First-principles data

1. TaB [Cmcm]: optB88-vdW N(E) within ~0.4 eV of E_F 0.214 states/eV per atom
2. orthorhombic AuCaZn3(1 1 0) [Cmcm], 5.1 Å film: HSE06 hybrid DFT (remark: doubtful) N(E) within ~0.2 eV of E_F 0.397 states/eV per atom
3. monoclinic BeSeTe3Zn3 [Cm]: PBEsol+D3(BJ)+U computed electronic band gap 1.13 eV
4. antiperovskite Ca3SnO [Pm-3m]: HSE12 computed widest gap in the density of states around E_F 0.585 eV, computed energy of the lowest unoccupied state relative to the highest occupied state 0.585 eV
5. tetragonal GaSi2Y2 [P4/mbm], neutral V_Y center, 30-atom cell: r2SCAN meta-GGA N(E) within ~0.4 eV of E_F 0.364 states/eV per atom
6. trigonal Mg6PtRh2 [P-3m1], Ir_Pt center, 1 in 4: r2SCAN meta-GGA substitution energy E_sub 1.09 eV
7. tetragonal IrSi2TiY2 [P-4m2]: DFT (PBEsol) average volume per atom 18.8 Å³/atom
8. Fe7InN2 [Fm-3m], Si substituting for In, 1 in 4: r2SCAN meta-GGA N(E) within ~0.4 eV of E_F 0.693 states/eV per atom, spin polarisation of the electronic states near the Fermi level -71.78 %, maximum local spin moment 3.175 μ_B
9. monoclinic Ba2Bi2In2P [C2/m], Si_Bi center, 1 in 8: DFT (PBEsol) N(E) within ~0.4 eV of E_F 0.305 states/eV per atom
10. monoclinic AlI4Tl [P2_1/c], neutral V_I center (site 1 of 4), 24-atom cell: DD-r²SCANH computed widest gap in the density of states around E_F 3.077 eV, computed energy of the lowest unoccupied state relative to the highest occupied state 3.077 eV, net spin magnetic moment per cell 1 μ_B, maximum local spin moment 0.231 μ_B
11. trigonal CrNaSe2 [P-3m1]: DD-RSH-CAM computed widest gap in the density of states around E_F 1.652 eV, computed energy of the lowest unoccupied state relative to the highest occupied state 1.652 eV, maximum local spin moment 3.212 μ_B; vs expt.: CrNaSe2 (R-3m): ordered moment 2.36 μB (for Cr, powder neutron diffraction)
12. tetragonal PdRhSc2 [P4/mmm]: r2SCAN meta-GGA a-axis length 3.225 Å, unit cell dimension c 6.612 Å
13. V [Pm-3n], (001) surface, 6.5 Å film: HSE06 hybrid DFT N(E) within ~0.2 eV of E_F 0.955 states/eV per atom
14. Y3PtIn3Sn2 [P-62m], (10-10) surface, 19.5 Å film: HSE06 hybrid DFT computed electronic band gap 0.00 eV
15. cubic ordered PuSb0.25P0.75 [Pm-3m]: HSE06 hybrid DFT (remark: doubtful: it includes the strain energy of another functional's geometry) E_mix (ref. PuSb and PuP, both Fm-3m) 53.27 meV per atom
16. monoclinic NbS10Sn2Ti2 [C2/m], two-dimensional crystal, 2 layers: rVV10 cleavage energy E_cl 0.40 J/m²
17. Cr2O3, thin film exposing the (010) face, about 8 Å thick, with V for the outermost Cr: DFT (PBEsol) N(E) within ~0.2 eV of E_F 0.524 states/eV per atom, spin polarisation of the electronic states near the Fermi level 56.28 %, maximum local spin moment 2.396 μ_B
18. orthorhombic Co2LaZn5(0 1 0) [Immm], 10.8 Å film: r2SCAN meta-GGA surface formation energy 1.29 J/m²
19. rhombohedral GeI2 [R-3m], two-dimensional crystal, 3 layers: r2SCAN meta-GGA hole conductivity effective mass (directional harmonic mean) 1.275 mₑ
20. BaAu3Si [R3m], (11-20) surface, 13.5 Å film: r2SCAN meta-GGA (remark: doubtful: the cells may differ in a second way, such as a distortion that only some of them made, so their differences needn't come from the stated change) surface formation energy 0.80 J/m²
21. tetragonal ordered Cd0.8Hg0.2O(0 0 1) [I4/m], 9.4 Å film: N12 (remark: doubtful: it includes the strain energy of another functional's geometry) surface formation energy 0.55 J/m²
22. A15 GeNb3: DFT (PBEsol) N(E) within ~0.4 eV of E_F 1.103 states/eV per atom
23. KTaO3 [Pm-3m], neutral H interstitial, 40-atom cell, from the pure elements: r2SCAN meta-GGA (remark: doubtful) formation energy 1.40 eV
24. orthorhombic CNSTl(0 1 0) [Pbcm], 13.3 Å film: TM computed minimum vertical band gap 2.352 eV